First-principles data

YAuPb(1 1 0) surface [F-43m, No. 216] (7.1 Å film) was studied in DFT (r2SCAN) (remark: doubtful: it includes the strain energy of another functional's geometry), where its surface formation energy equals 1.14 J/m².

When In (phase not stated) is measured, the mean surface energy is 0.674 J/m² (high temperature, printed temperature unit doubtful). Within DFT (r2SCAN), In(10-11) surface [R-3m, No. 166] (8.6 Å film) is found to have a surface formation energy of 0.33 J/m².

The (1 1 1) surface of cuprite (Cu2O) (12.2 Å film) was studied in PET-OMat-S+D3(BJ) (machine-learned potential), where its surface formation energy equals 1.21 J/m².

ScTaC2(11-20) surface [R-3m, No. 166] (4.8 Å film) was studied in DFT-PBE (remark: doubtful: it includes the strain energy of another functional's geometry), where its surface formation energy equals 3.38 J/m².

Within DFT-PBEsol, the (001) surface of MnFeGaAs [P21] (9.4 Å film) (remark: doubtful) is found to have a surface formation energy of 1.57 J/m².

CoFe(11-20) surface [R-3m, No. 166] (6.4 Å film) was studied in MACE-MPA-0 (machine-learned potential), where its surface formation energy equals 2.35 J/m².

TaNbN2(1 0 0) surface [Imm2, No. 44] (5.8 Å film) was studied in DFT (LDA), where its surface formation energy equals 3.47 J/m².

In experiments on ZrO2 (monoclinic, P21/c), the mean surface energy is 1.9 J/m² (surface enthalpy, derived from experimental data). Within SevenNet-l3i5 (machine-learned potential), monoclinic ZrO2(0 0 1) surface [P2_1/c, No. 14] (10.4 Å film) is found to have a surface formation energy of 1.20 J/m².

Within EAM (force field), the (100) surface of TaW [Cmmm] (8.1 Å film) is found to have a surface formation energy of 2.65 J/m².

The (100) surface of Ga3Al2As5 [Imm2] (4.1 Å film) was studied in SCAN (remark: doubtful: it includes the strain energy of another functional's geometry), where its surface formation energy equals 0.63 J/m².

tetragonal rutile VO2(1 0 0) surface (9.1 Å film) was studied in PW91 (remark: doubtful: it includes the strain energy of another functional's geometry), where its surface formation energy equals 0.59 J/m².

CoNiSi4(1 0 1) surface [P4/mmm, No. 123] (9.3 Å film) was studied in DFT (LDA) (remark: doubtful: it includes the strain energy of another functional's geometry), where its surface formation energy equals 1.63 J/m².

MnP-type CoP(1 0 0) surface (7.5 Å film) was studied in SevenNet-l3i5 (machine-learned potential), where its surface formation energy equals 1.74 J/m².

The (11-20) surface of CdZnSe2 [P3m1] (4.1 Å film) was studied in DFT-PBE (remark: doubtful: it includes the strain energy of another functional's geometry), where its surface formation energy equals 0.23 J/m².

The (100) surface of La4N2S3 [Pnnm] (10.2 Å film) was studied in r2SCAN+D3(BJ), where its surface formation energy equals 1.18 J/m².

Within SevenNet-0 (machine-learned potential), Zr2Ta3(0001) surface [R-3m, No. 166] (14.6 Å film) is found to have a surface formation energy of 1.82 J/m².